Simulation summary

formula; space group; case; method; remark; result
α-Al2O3; R-3c; Cl on O's site next to Ge on Al's site, charge -1, spin 1/2, about C1 symmetry, nucleus: O with 4 Al at 1.86 to 1.99 Å, 2.81 Å from the atom with the most spin; r²SCAN on HSE06 geometries; -; "¹⁷O NQCC 2.21 MHz; N↑ − N↓ in the atom's Voronoi cell 0.050 electrons"
monoclinic ZrO₂; P2₁/c; titanium replacing zirconium neighboring hafnium replacing zirconium, charge -1, spin 1/2, about C1 symmetry, nucleus: O with 1 Hf at 2.12 Å, 1 Ti at 2.18 Å and 2 Zr at 2.23 Å, 2.18 Å from the atom with the most spin; r²SCAN on HSE06 geometries; -; "¹⁷O NQCC 0.73 MHz; N↑ − N↓ in the atom's Voronoi cell 0.016 electrons"
ferroelectric orthorhombic HfO₂; -; oxygen-site vacancy neighboring fluorine replacing oxygen, charge 0, spin 1/2, on the O site with 3 Hf at a mean 2.10 Å and the O site with 4 Hf at a mean 2.18 Å, about C1 symmetry, nucleus: O with 3 Hf at 2.03 to 2.12 Å, 4.37 Å from the atom with the most spin; r²SCAN on HSE06 geometries; the electron may be partly the host's own; "¹⁷O NQCC 1.35 MHz; N↑ − N↓ in the atom's Voronoi cell 0.029 electrons"
tetragonal ZrSiO₄; I4₁/amd; lanthanum replacing zirconium, charge +1, spin 1, about C1 symmetry, nucleus: O with 1 Si at 1.66 Å and 2 Zr at 2.20 to 2.30 Å, 2.26 Å from the atom with the most spin; HSE06; "the defect's images may have set the spin's place; the sign means little, as η is near 1"; "¹⁷O NQCC 4.18 MHz; asymmetry of the EFG tensor 0.94"
monoclinic Ga₂O₃; -; zinc replacing gallium neighboring germanium replacing gallium, charge +1, spin 1/2, on the Ga site with 4 O at a mean 1.84 Å and the Ga site with 4 O at a mean 1.84 Å, about C1 symmetry, nucleus: O with 3 Ga at 1.87 to 2.02 Å, 2.41 Å from the atom with the most spin; r²SCAN on HSE06 geometries; -; "¹⁷O NQCC 1.12 MHz; N↑ − N↓ in the atom's Voronoi cell 0.246 electrons"
bixbyite In₂O₃; Ia3̄; oxygen interstitial neighboring gallium replacing indium, charge +1, spin 1/2, on the In site with 6 O at a mean 2.19 Å, about C1 symmetry, nucleus: O with 3 In at 2.11 to 2.26 Å and 1 Ga at 2.21 Å, 2.61 Å from the atom with the most spin; r²SCAN on HSE06 geometries; -; "¹⁷O NQCC -1.74 MHz; N↑ − N↓ in the atom's Voronoi cell 0.032 electrons"
cubic MgO; Fm3̄m; technetium replacing magnesium, charge +3, spin 1, about D4h symmetry, nucleus: O with 6 Mg at 2.08 to 2.14 Å, 3.6 Å from the atom with the most spin, mean of 8 alike; r²SCAN on HSE06 geometries; -; "¹⁷O NQCC -0.20 MHz; N↑ − N↓ in the atom's Voronoi cell -0.001 electrons"